Computed values

Cu2O(100) with 5.6 bridging OH per nm² (a model of copper's native oxide), HfCl4 adsorbed on a full inhibitor layer of butanethiol (bound by BuSH + OH* → C4H9S* + H2O; 5.6 per nm²), less one molecule per cell,, 1.43 nm² cell / optB88-vdW//r2SCAN+rVV10 (remark: not checked against measurements) / molecular adsorption energy (negative if bound): -0.55 eV
amorphous MoO₃ surface bearing 4.1 OH groups per square nanometer, a model of the native oxide on Mo metal, reaction OH* + AcOH → OAc* + H2O (AcOH = acetic acid), slab cell with a surface area of 1.46 nm² / HSE06-D3(BJ)//r2SCAN+rVV10 (remark: r2SCAN+rVV10 missed its lab check on barriers; a lower path may exist; one patch of a glass that a learned potential made) / activation barrier (from the adsorbed state): 0.62 eV / transition-state energy (relative to the separated reactants): -0.30 eV
O vacancy in an W(110)–m-HfO₂(010)–W(110) sandwich containing 5.6 surplus O atoms per nm², 1.8 Å from the outermost electrode layer at interface 1, site with 2 Hf + 2 W nearest neighbours, areal density 9.4×10¹³ cm⁻² / DFT (PBEsol) (remark: one site in one model) / number of Bader electrons that the electrode gains from the defect: 1.09
the gas-phase oxidative addition Rh(MeCp) + HI → RhH(MeCp)I / ωB97X-D3(BJ) / activation entropy at 298 K and 1 bar (from separated reactants, triplet path): -121.7 J/(mol K) / zero-point contribution to the activation enthalpy (from separated reactants, triplet path): 1.4 kJ/mol
the gas-phase abstraction SiH(N(CH3)2)3 + OH → Si(N(CH3)2)3 + H2O / r2SCAN-D4//ωB97X-D3(BJ) (remark: the same calculation in ωB97M-V missed its lab check on activation energies) / activation enthalpy at 298 K (from separated reactants, doublet path): -35.1 kJ/mol
Cr-doped monoclinic ZrO₂ (P21/c) with Cr on 12.5% of cation sites and charge-compensating vacancies on 3.12% of O sites, relaxed lattice parameters and positions (zero stress), one Zr₂₈Cr₄O₆₂ SQS, no configurational averaging / r2SCAN+rVV10 (remark: not checked against measurements) / shortest edge of the pseudocubic cell: 5.079 Å / middle edge of the pseudocubic cell: 5.207 Å / longest edge of the pseudocubic cell: 5.228 Å
Pd₈In₂Se in P4/mmm, tetragonal, r2SCAN-optimized geometry / r2SCAN meta-GGA / product ρλ of resistivity and mean free path (constant mean free path, along a): 24.8 ×10⁻¹⁶ Ω m² / product ρλ of resistivity and mean free path (constant mean free path, along c): 39.0 ×10⁻¹⁶ Ω m² / product ρλ of resistivity and mean free path (constant mean free path, from the conductivity's mean over directions): 28.2 ×10⁻¹⁶ Ω m²
Ru(101̄1) with adsorbed CH₃C(CH₃)C(CH₃)CH₃ / detailed balance with unit sticking on r2SCAN+rVV10//rev-vdW-DF2 (remark: the same calculation in rev-vdW-DF2 missed its lab check on binding energies) / log10 of the desorption rate constant in s⁻¹ (200 °C): -0.9 / log10 of the desorption rate constant in s⁻¹ (300 °C): 2.5 / log10 of the desorption rate constant in s⁻¹ (400 °C): 4.8
the aqueous conversion of [VO2(H2PO4)(OH)]⁻ (tetrahedral, singlet, ligand bound by 1 phosphoryl O, protonated at phosphoryl O ×2) to [VO(HPO4)(OH)2]⁻ (square pyramidal, singlet, ligand bound by 2 phosphoryl O, protonated at phosphoryl O), balanced by liquid water; ligand, in any protonation state: phosphate / ωB97M-V/SMD//B3LYP-D4 with no outer waters (remark: not checked against measurements) / standard Gibbs energy change at 25 °C: 12.7 kJ/mol
N_O defect in a-In-Zn-O (In/Zn = 1/3), O site originally coordinated by three Zn at 1.95, 2.00 and 2.03 Å and one In at 2.05 Å / HISS (remark: a learned potential made the glass; not checked against measurements, and a related check on crystals missed; a single hole may be bound too weakly; one site in one model) / effective correlation energy U: -0.58 eV
α-cristobalite SiO₂(101) surface with a single-silanol density of 4.9 nm⁻², reaction OH* + aniline → NHPh* + H2O (surface group's replacement), lateral cell area of 1.63 nm² / transition-state theory on r2SCAN+rVV10 (remark: not checked against measurements) / log10 of the rate constant of crossing the barrier in s⁻¹ (from the adsorbed state, 300 °C): -3.4 / log10 of the rate constant of crossing the barrier in s⁻¹ (from the adsorbed state, 400 °C): -1.1
gaseous RhO(OH), name: hydroxooxorhodium / CCSD(T)//ωB97X-D3(BJ) (remark: not checked against measurements; spin-contaminated) / vertical ionization energy: 9.50 eV / adiabatic ionization energy: 9.35 eV
free-standing wurtzite (P6_3mc) GaN(0001) slab with 2 cation layers, 2×2 supercell, 3 OH⁻ adsorbed on the positive surface and as many H⁺ on the negative surface per 35 Å² cell / r2SCAN+rVV10 (remark: not checked against measurements) / mean bond length in cation layer 1 (counted from the polarization's positive face): 1.942 Å / mean bond length in cation layer 2 (counted from the polarization's positive face): 1.940 Å
an O vacancy holding one H in amorphous Ga-Zn oxide (Ga:Zn = 2:1), charge 0, with H bonded to Ga at 1.62 Å, Zn at 1.88 Å, and 2.55 Å from the nearest O / r2SCAN meta-GGA (remark: a learned potential made the glass) / Bader charge of H: -0.43 e
two-atom system of uncharged Kr and Pb in free space, spin-polarized (unrestricted), lowest state found / scalar-relativistic r2SCAN / net number of unpaired spins (0.8 Å apart): 2 / net number of unpaired spins (0.9 Å apart): 2 / net number of unpaired spins (1 Å apart): 2 / net number of unpaired spins (1.1 Å apart): 2 / net number of unpaired spins (1.2 Å apart): 2 / net number of unpaired spins (1.3 Å apart): 2
MgO in Fm-3m, Hg on Mg's site, in its lowest form at each charge / r2SCAN meta-GGA (remark: not checked against measurements) / isotropic principal value of the elastic dipole (positive if it expands the crystal) (charge 0): 12.9 eV
amorphous Ga-Zn oxide (Ga:Zn = 1:1), O atom (of a hydroxyl; neighbours Ga at 1.88 Å (which has 4 O), Zn at 2.07 Å (5 O), Zn at 2.27 Å (5 O); H at 1.001 Å; 1.0 Å from the defect) at interstitial H (charge +1; as a hydroxyl; nearest metals Ga at 2.2 Å, Zn at 2.4 Å, Zn at 2.5 Å, Zn at 2.6 Å and Ga at 2.7 Å) / r2SCAN meta-GGA (remark: not checked against measurements; a learned potential made the glass; without the cell's charged background, about 0.2 eV higher per unit of positive charge; with the core hole its sign may differ) / initial-state O 1s binding-energy shift (relative to its element's mean in the defect-free film): 1.33 eV / initial-state O 1s binding-energy shift (relative to the same atom without the defect): 1.67 eV
atomic Cl adsorbed on β-Si3N4(0001) with 6.0 NH2 and 6.0 NH per nm², coverage 0.67 per nm² / rev-vdW-DF2//r2SCAN+rVV10 (remark: not checked against measurements; a self-trapped state could be lower; the gap nearly closes, so it's sensitive to the cell and method) / adsorption energy (negative if bound): -1.59 eV / adsorption energy (against half a free Cl2 molecule): -0.18 eV
gaseous HfH2F⁺, singlet, cation of: fluorodihydridohafnium / ωB97X-D3(BJ) / zero-point energy: 0.378 eV
Ge(110) with a monolayer of H (one on each outermost Ge atom), etch step (*Ge)(*GeH)2GeH + HF(g) + H2O(g) → (*Ge)(*GeH)2GeF + H2(g) + H2O(g) (HF replacing H, with H2O as the proton's relay), 1.36 nm² slab model / HSE06-D3(BJ)//r2SCAN+rVV10 (remark: r2SCAN+rVV10 missed its lab check on barriers) / activation barrier (from the adsorbed state): 1.69 eV / transition-state energy (relative to the separated reactants): 1.04 eV / reverse barrier (from the adsorbed products): 1.63 eV
B-ditantalum pentoxide, substitutional Pt impurity at the Ta site, optimal growth conditions for doping, Pt at 0 eV and Ta at -8.07 eV on a chemical-potential scale where the pure elements are 0 / r2SCAN with HSE06 band edges (remark: not checked against measurements) / formation energy with Fermi level at valence band top (charge +2): 0.10 eV / formation energy with Fermi level at valence band top (charge +1): 1.06 eV / formation energy with Fermi level at valence band top (charge 0): 2.24 eV / formation energy with Fermi level at valence band top (charge -1): 3.76 eV / formation energy with Fermi level at valence band top (charge -2): 7.38 eV / formation energy with Fermi level at valence band top (charge -3): 11.22 eV
two-atom system of uncharged He and Se in free space, most stable electronic state found, plus sign indicates excess positive charge on the Se side / scalar-relativistic r2SCAN / dipole moment (0.3 Å apart): -0.51 D / dipole moment (0.35 Å apart): -0.65 D / dipole moment (0.4 Å apart): -0.82 D / dipole moment (0.45 Å apart): -1.01 D / dipole moment (0.5 Å apart): -1.17 D / dipole moment (0.6 Å apart): -1.32 D
reaction AlH(Me-amd)* → Al(Me-amd)* + H* on Rh(111), Me-amd: N,N'-dimethylacetamidinate / RPBE//rev-vdW-DF2 / activation barrier from the adsorbed reactant: 0.02 eV
yttrium-doped wurtzite AlN (33.3% of cation sites), (0001) layer biaxially strained by -1%, one quasi-random Al₃₂Y₁₆N₄₈ structure, one polar domain / DFT-LDA (remark: not checked against measurements) / piezoelectric constant e33: 2.09 C/m² / piezoelectric constant e31: -0.90 C/m² / piezoelectric constant e15: -0.54 C/m² / piezoelectric constant e31,f of a clamped film: -2.10 C/m²
orthorhombic lead(II) zirconate, substitutional Au impurity at the Zr site, optimal growth conditions for doping, Au at 0 eV and Zr at -9.04 eV on a chemical-potential scale where the pure elements are 0 / r2SCAN with HSE06 band edges (remark: not checked against measurements) / formation energy with Fermi level at valence band top (charge +1): 1.76 eV / formation energy with Fermi level at valence band top (charge 0): 3.02 eV / formation energy with Fermi level at valence band top (charge -1): 4.18 eV / formation energy with Fermi level at valence band top (charge -2): 5.76 eV / formation energy with Fermi level at valence band top (charge -3): 6.87 eV / formation energy with Fermi level in mid gap: 1.08 eV
p(2×2)-O/Ir(111) (0.25 ML, fcc hollow), C atom (in C4H10AlO; bonded to 3 H and C; C-C 1.51 Å) of reacted AlMe2(OiPr) (split into C4H10AlO (on Ir and O) and CH3 (on O)), coverage = 0.98/nm2 / r2SCAN+rVV10 (remark: other products may be lower) / shortest bond length C-H: 1.09 Å / longest bond length C-H: 1.11 Å / height above the adsorbate-free surface's top heavy atom: 1.8 Å
outward diffusion of H at the Cu(100) surface, 1.7 H atoms/nm², from its most stable site up to 2.15 Å deep to that on the surface / rev-vdW-DF2 / overall barrier (without zero-point energy): 0.30 eV / zero-point correction to the barrier: 0.02 eV / rate prefactor (300 °C): 7.4e+12 s⁻¹
reaction [Sn(H₂O)₅]²⁺ ⇌ [Sn(OH)(H₂O)₃]⁺ + H₂O + H⁺ in aqueous solution / DLPNO-CCSD(T)/CBS//B3LYP-D4 plus ωB97M-V/SMD solvation with no outer waters and a literature proton hydration energy (remark: the same calculation in ωB97M-V/SMD missed its lab check; the method's mean absolute error on like measurements is 4.4 log units) / pKa at 25 °C: -2.4
amorphous mixed oxide of indium, gallium and zinc in the atomic proportions 2:1:3, O atom (bonded to 1 In, 1 Ga and 1 Zn; 3.29 Å from the defect) at interstitial H (charge -1; as a hydroxyl; nearest metals Ga at 2.4 Å, Zn at 2.5 Å, Zn at 2.5 Å, In at 2.5 Å and Zn at 2.6 Å) / r2SCAN meta-GGA (remark: such values missed their lab check; a learned potential made the glass; it may ionize in a larger cell; metals trap two of the electrons, and in HSE06 such forms are almost never as stable as charge +1; includes a lasting rearrangement of the glass) / quadrupole coupling C_Q of ¹⁷O: 4.14 MHz / field-gradient asymmetry η: 0.66
reaction NiCp2* → Ni(cyclo[CCHCHCHCH])(Cp)* + H* on Ni/Si-terminated NiSi(111) precovered with 1.9 (Cp) per nm², lateral cell area: 1.54 nm² / harmonic transition-state theory on optB88-vdW//rev-vdW-DF2 (remark: the same calculation in rev-vdW-DF2 missed its lab check on clean surfaces' barriers; any barrier to entering the layer is left out; may be too fast, as any rise to the separated fragments isn't counted) / log10 of the reaction probability per collision from the gas (300 °C, if the layer doesn't block it): 0.0
MoOF₂* → MoOF* + F* on Mo(110) / RPBE//rev-vdW-DF2 / activation barrier from the adsorbed reactant: 0.53 eV
scandium trialuminide in Pm3̄m, cubic, substitutional Ge impurity at the Sc site / optB86b-vdW on r2SCAN geometries (remark: not checked against measurements) / solution energy (against bulk Ge and bulk Sc): 3.15 eV